First-principles data

A La atom occupying a Sr lattice site (12-fold site) in Ruddlesden–Popper Ti2Sr3O7 in I4/mmm (substitution level 1/6) was studied in LAK (remark: doubtful: the moment doesn't fit the electron count, so bands are partly filled on this k-mesh), where its total spin moment per cell equals 0.750 Bohr magnetons and its largest single-site spin moment (m_max) equals 0.176 Bohr magnetons.
Within PBEsol, an Ag atom occupying a Ca lattice site (6-fold site) in Ca2AsCl in P3m1 ((0001) biaxial strain ε∥ = +1.5% (ordered-cell indexing), 1 of 18 sublattice sites) (remark: doubtful) is found to have a total spin moment per cell of 0.997 Bohr magnetons.
Within r2SCAN, a neutral Fe-on-S antisite in pyrite FeS2 in Pa-3 (24-atom cell) is found to have a total spin moment per cell of 2 Bohr magnetons and a largest single-site spin moment (m_max) of 2.491 Bohr magnetons.
A N atom occupying an O lattice site in ZnO (substitution level 1/18) was studied in PBEsol+D3(BJ), where its total spin moment per cell equals 0.934 Bohr magnetons and its largest single-site spin moment (m_max) equals 0.305 Bohr magnetons.
Within PW91, Ag substituting for Zn in rutile ZnF2 in P42/mnm (under +1.6% of biaxial strain in the (001) plane, 12.5% Ag) is found to have a total spin moment per cell of 1 Bohr magnetons and a largest single-site spin moment (m_max) of 0.549 Bohr magnetons.
Within PBE, Mn substituting for Co in P2-NaCoO2 in P63/mmc (1 in 8) (remark: doubtful) is found to have a total spin moment per cell of 2.009 Bohr magnetons.
Within r2SCAN, a N atom occupying an O lattice site (site 2 of 2) in Ni3TeO6 in R3 (substitution level 1/24) (remark: not the ground state) is found to have a total spin moment per cell of 23 Bohr magnetons and a largest single-site spin moment (m_max) of 1.646 Bohr magnetons.
Within LDA, a Sr atom occupying a K lattice site in MgKP in P4/nmm (substitution level 1/8) (remark: doubtful) is found to have a total spin moment per cell of 0.000 Bohr magnetons and a largest single-site spin moment (m_max) of 0.000 Bohr magnetons.
A P atom occupying a S lattice site (site 3 of 5) in a sheet of Sn2HfS5Se (doped with 10% phosphorus) was studied in PBEsol (remark: doubtful), where its total spin moment per cell equals 0.333 Bohr magnetons and its largest single-site spin moment (m_max) equals 0.061 Bohr magnetons.
Within PBEsol, a Ti atom occupying a vanadium lattice site in VMnO4 in Cmmm (doped with 25% titanium) is found to have a total spin moment per cell of 12.99 Bohr magnetons and a largest single-site spin moment (m_max) of 2.343 Bohr magnetons.
A Co atom occupying a Mn lattice site in Mn2CaO4 in Fddd (substitution level 1/8) was studied in PBE, where its total spin moment per cell equals 2 Bohr magnetons and its largest single-site spin moment (m_max) equals 3.494 Bohr magnetons.
A Ge atom occupying an Al lattice site (site 2 of 2) in Al2InP3 in P3m1 (substitution level 1/8) was studied in LAK (remark: doubtful: the moment doesn't fit the electron count, so bands are partly filled on this k-mesh), where its total spin moment per cell equals 0.734 Bohr magnetons and its largest single-site spin moment (m_max) equals 0.134 Bohr magnetons.
Within PBE+D3(BJ), Bi substituting for Ge in Zn2SiGeAs4 in I-4 (1 in 4) (remark: doubtful) is found to have a total spin moment per cell of 0.000 Bohr magnetons and a largest single-site spin moment (m_max) of 0.000 Bohr magnetons.
A neutral Bi vacancy in BiTeI in P3m1 (periodic cell with 27 atoms) was studied in PBE+D3 (remark: doubtful: the moment doesn't fit the electron count, so bands are partly filled on this k-mesh), where its total spin moment per cell equals 1.193 Bohr magnetons and its largest single-site spin moment (m_max) equals 0.322 Bohr magnetons.
A Ba atom occupying a K lattice site in perovskite NiKF3 in Pm-3m (doped with 12.5% barium) was studied in PBEsol (remark: doubtful: the cells may be in different spin or electronic states, so their differences needn't come from the stated change), where its total spin moment per cell equals 15 Bohr magnetons.
The neutral K self-interstitial in MnK2PI in Ima2 (periodic cell with 30 atoms) was studied in PBE (remark: not the ground state), where its total spin moment per cell equals 29 Bohr magnetons and its largest single-site spin moment (m_max) equals 3.957 Bohr magnetons.